* a-SnO₂, reaction Sn-O + H2O → Sn-OH + H-O of one molecule with one Sn-O bond, at one 2.04 Å bond picked as typical, with the attacked Sn bonded to 7 O, and the leaving O to 3 Sn at angles of 109° and 133° to the bond: rev-vdW-DF2 on r²SCAN+rVV10 geometries (remark: the same calculation in r2SCAN+rVV10 missed its lab check on reaction energies; a learned potential made the glass; other bonds change too; the search is unsure in glasses with a metal) overall reaction energy from the free gas molecule and guest-free glass to the product (negative if downhill) 1.30 eV
* CCHCHCC(ads) → CHCC(ads) + CHC(ads) on Cu(111): r²SCAN+rVV10//rev-vdW-DF2 (remark: not checked against measurements) reaction energy at infinite separation of the adsorbed species 1.16 eV
* H/Ge(110) at a coverage of one H on every top-layer Ge atom, etch step (*Ge)(*GeH)2GeCl + Cl2(g) → (*Ge)(*GeH)GeCl2 + *GeHCl (Cl2 breaking the Ge-Ge chain bond), 1.36 nm² cell: rev-vdW-DF2//r²SCAN+rVV10 (remark: not checked against measurements) reaction energy ΔE at the best site identified (product minus isolated reactants) -1.05 eV
* the reaction CH3OH* + Cl* → CH3O* + HCl* on Mo(110) precovered with 5.3 Cl per nm², 1.12 nm² cell: optB88-vdW//rev-vdW-DF2 (remark: not checked against measurements; the layer rearranges into a higher form than its reference, and a lower one may exist; an adsorbed state may be short-lived) reaction energy at infinite separation of the adsorbed species 0.71 eV
* a-ZnSnO₃, reaction Zn-O + HCl → Zn-Cl + H-O of one molecule with one Zn-O bond, at one 2.01 Å bond picked for a low transition state, with the attacked Zn bonded to 4 O, and the leaving O to 2 Sn and 1 Zn at angles of 98° and 132° to the bond: r²SCAN+rVV10 (remark: this method missed its lab check on reaction energies; a learned potential made the glass; other bonds change too; the search is unsure in glasses with a metal; the molecule falls apart with no barrier; includes a lasting rearrangement of the glass) overall reaction energy from the free gas molecule and guest-free glass to the product (negative if downhill) -0.04 eV
* reaction ZrCp2Cl2* + AlH3* → ZrCp2Cl* + AlH3Cl* on Al-terminated D023-ZrAl3(110): RPBE//rev-vdW-DF2 (remark: this method puts whole depositions too far uphill) reaction energy at infinite separation of the adsorbed species 0.07 eV
* silicon (100) surface in the 2×1 reconstruction with one hydrogen atom at each end of every dimer, etch step (*Si)2(*SiH)Si(NH2) + HCl(g) → (*Si)2SiCl(NH2) + *SiH2 (HCl breaking the Si-Si dimer bond), 1.18 nm² cell: r²SCAN+rVV10 (remark: not checked against measurements) energy of the product state with respect to the non-interacting reactants -1.03 eV
* a-MgSiO₃, reaction Si-O + HCl → Si-Cl + H-O of one molecule with one Si-O bond, mean over 3 typical bonds: rev-vdW-DF2 on r²SCAN+rVV10 geometries (remark: the same calculation in r2SCAN+rVV10 missed its lab check on reaction energies; a learned potential made the glass; the search is unsure in glasses with a metal; many such bonds gave no path) overall reaction energy from the free gas molecule and guest-free glass to the product (negative if downhill) 1.30 eV
* the reaction HCHO* → HCO* + H* on Ru(0001) precovered with 1.9 (EtCp) per nm², 1.59 nm² cell: r²SCAN+rVV10//rev-vdW-DF2 (remark: not checked against measurements; an adsorbed state may be short-lived) reaction energy at infinite separation of the adsorbed species -0.33 eV
* NH₂/NH-terminated β-Si₃N₄(0001) (6.0 NH₂/nm², 6.0 NH/nm²), etch step (*N)2(*NH)SiBr + HCl(g) → (*N)2SiBrCl···*NH2 (HCl adding across the Si-N back bond (to *NH)), 1.50 nm² cell: r²SCAN+rVV10 (remark: not checked against measurements; other bonds change too) energy of the product state with respect to the non-interacting reactants -0.54 eV
* bond scission in adsorbed cyclo[CH₂CH₂CHCHCH] yielding CpH(ads) and H(ads) on RuAl(110) with a terminating layer of Al and Ru: RPBE//rev-vdW-DF2 (remark: not checked against measurements) reaction energy at infinite separation of the adsorbed species -0.35 eV
* clean bixbyite-type In₂O₃(111), etch step *OH + *OH → *O + H2O(g) (H2O forming from OH and a neighbouring OH; once the site has reacted with 2 HBr), 1.78 nm² cell: rev-vdW-DF2//r²SCAN+rVV10 (remark: not checked against measurements; the initial surface may have a lower form; the product is barely a minimum) energy change to the adsorbed products prior to desorption 1.34 eV
* hydrogen transfer from CH₃CH₂CH₂* to the Sc/Si-terminated ScSi(010) surface (c < a < b axis convention) to give CH₃CHCH₂* and H*: r²SCAN+rVV10//rev-vdW-DF2 (remark: not checked against measurements) reaction energy at infinite separation of the adsorbed species 0.48 eV
* *TiCl₄ + *SiI₃ → *TiCl₃ + *SiClI₃ on the mixed Si/Ti-terminated Ti₅Si₃(0001) surface: r²SCAN+rVV10//rev-vdW-DF2 (remark: this method puts whole depositions too far uphill; run without spin, with rev-vdW-DF2's change with spin added; the program warned about an electronic state; an adsorbed state has a lower form, perhaps behind a barrier; a pose with a barely broken bond is lower) reaction energy at infinite separation of the adsorbed species 1.40 eV
* hydroxylated anatase TiO2(001), with 4.7 terminal OH per nm², reaction O-TiCl3* + O → O-TiOCl2* + Cl (ligand's substitution by a radical; following O-H* + TiCl4 → O-TiCl3* + HCl; the grafted Ti is bonded to one O and one OH of the surface), 1.28 nm² cell: RPBE//r²SCAN+rVV10 (remark: not checked against measurements) reaction energy from separated reactants to separated products -1.07 eV
* CH₂-bridged OSG (SiCOH) with CH₂ at 25% of the bridging sites (modeled as Si₃₂C₁₆O₄₈H₃₂), reaction Si-C + HBr → Si-Br + H-C of one molecule with one Si-C bond, at one 1.85 Å bond picked as typical, with the attacked Si bonded to 2 O and 2 C, and the leaving C to 2 H and 2 Si at angles of 109°, 109° and 110° to the bond: r²SCAN+rVV10 (remark: this method missed its lab check on reaction energies; the glass is a bond-switching model) overall reaction energy from the free gas molecule and guest-free glass to the product (negative if downhill) 0.37 eV